[LAK on r2SCAN geometries] amorphous oxide with a metal composition of In:Ga:Zn = 3:1:1, O atom (bonded to 4 In; 3.59 Å from the defect) at an O vacancy (charge +2; the missing O was bonded to 2 In and 2 Zn; nearest metals In at 2.2 Å, In at 2.3 Å, Zn at 2.4 Å, Zn at 2.8 Å and Zn at 3.0 Å) (remark: such values missed their lab check; a learned potential made the glass): nuclear quadrupole coupling constant C_Q of ¹⁷O = 1.36 MHz
[DD-r2SCAN] monoclinic hafnium oxide, Mn replacing Hf, μ_tot(q = 0) = 3 μB, μ_tot(q = -1) = 4 μB: mass-weighted structural difference ΔQ = (Σ m_i ΔR_i²)^½ between charge states 0 and -1 = 2.55 amu^½ Å, largest atom displacement on changing charge state, 0/-1 = 0.24 Å
[r2SCAN+rVV10] SiMe2(NMe2)2 adsorbed on diamond(100)-(2×1), with one H on each dimer atom, molecularly adsorbed at 0.99 per nm²: net atoms-in-molecules (Bader) charge on the adsorbate = -0.01 e, VL shift upon adsorption = -0.13 eV
[scalar-relativistic Hartree-Fock] Ga–Pt pair (neutral atoms, isolated), lowest-energy state found, with respect to the isolated atoms (remark: not checked against measurements; lacks spin-orbit coupling, which matters here): potential energy of interaction with the atoms 1 Å apart = 188.2 eV, potential energy of interaction with the atoms 1.1 Å apart = 120.1 eV, potential energy of interaction with the atoms 1.2 Å apart = 75.83 eV, potential energy of interaction with the atoms 1.3 Å apart = 47.39 eV, potential energy of interaction with the atoms 1.4 Å apart = 29.22 eV, potential energy of interaction with the atoms 1.5 Å apart = 17.61 eV
[PBE0-D3(BJ)] gas-phase reaction Hf(OEt)4 + NH3 → Hf(NH2)(OEt)3 + EtOH (remark: not checked against measurements): enthalpy of reaction at 298 K = 71.2 kJ/mol, entropy of reaction, ΔS_rxn (T = 298 K, P = 1 bar) = 15 J/(mol K)
[transition-state theory on RPBE//r2SCAN+rVV10] W(110) with 8.0 O per nm² on its terrace, etch step *WO2 + *O → WO3(g) (the W is an adatom, and takes O from the terrace), 1.13 nm² cell (remark: not checked against measurements; a higher saddle may lie on the way; the products lie above the transition state): decimal logarithm of the rate constant for surmounting the barrier (s⁻¹) at T = 25 °C = 0.2, decimal logarithm of the rate constant for surmounting the barrier (s⁻¹) at T = 250 °C = 5.8, decimal logarithm of the rate constant for surmounting the barrier (s⁻¹) at T = 600 °C = 8.8
[PBE0-D3(BJ)//ωB97X-D3(BJ)] gas-phase abstraction Si(CH3)3(N(CH3)2) + OH → Si(CH2)(CH3)2(N(CH3)2) + H2O (remark: the same calculation in ωB97M-V missed its lab check on activation energies): enthalpic barrier at 298 K from infinitely separated reactants along the doublet reaction path = -21.8 kJ/mol
[LDA] P42/nmc tetragonal ZrO₂:N (3.12% of anion sites) with charge-compensating V_O (1.56% of O sites), epitaxially constrained to the polar phase's +2% biaxially strained (001) plane, in its own most stable orientation, Zr₃₂O₆₁N₂ cell (remark: not checked against measurements; the tetragonal cell is distorted, and is tetragonal only on average): smallest of the three pseudocubic lattice parameters = 5.099 Å, b_pc (a_pc ≤ b_pc ≤ c_pc) = 5.120 Å, largest pseudocubic lattice parameter = 5.312 Å
[r2SCAN] sulfur on Al sites in the RuAl(110) / N-terminated TiN(111) coincidence interface, areal solute density 1/1.64 nm⁻², commensurate 13:21 surface cells, θ = 11.3°, ε(TiN) = 1.7%, -1.2% (remark: this method missed its lab check; an idealized interface, with no sites tried inside the TiN; the host has moments that may be an artifact): Rice-Wang change in work of separation per solute atom, solute on the RuAl fracture surface (negative if embrittling) = -1.14 eV, change in interfacial work of separation ΔW_sep per area, solute on the RuAl side after fracture = -0.11 J/m^2
[HSE06-D3(BJ)//r2SCAN+rVV10] a-SiO₂ with 4.1 OH/nm², reaction O-H* + O-AlEt2* → (O)2AlEt* + C2H6 (later ligand exchange; following O-H* + AlEt3 → O-AlEt2* + C2H6; the grafted Al is bonded to one O and one OH of the surface), 1.45 nm² slab cell (remark: not checked against measurements; one patch of a glass that a learned potential made): ΔE_rxn (separated products) = -0.61 eV, ΔE(ads. products), pre-desorption reaction energy = -1.13 eV, product desorption energy = 0.53 eV
[ωB97M-V//ωB97X-D3(BJ)] gaseous GaH3(C2H4), name: (ethylene)trihydridogallium: C-centred 2p character of the orbital holding the additional electron in the structurally relaxed anion = 79 %, H-centred 1s character of the orbital holding the additional electron in the structurally relaxed anion = 8 %, Ga-centred 4p character of the orbital holding the additional electron in the structurally relaxed anion = 8 %, root-mean-square orbital radius r_rms of the excess electron (relaxed anion) = 1.9 Å
[TASK] H_i at the Si₃N₄/Al₀.₂₅Ga₀.₇₅N interface for both polarities of Al₀.₂₅Ga₀.₇₅N, 3.6 Å into the Al0.25Ga0.75N from interface 1, the metal face, (0001), of Al0.25Ga0.75N against Si3N4, bonded to 1 N at charge +1, bonded to 1 Al + 2 Ga at charge -1 (remark: one site in one model; a metastable level in HSE06; the H stays a proton, with its electrons on the stack's own atoms; its depth differs with its charge; the same calculation in HSE06 missed its lab check): E_t − E_v (0/-1), Al₀.₂₅Ga₀.₇₅N = 1.86 eV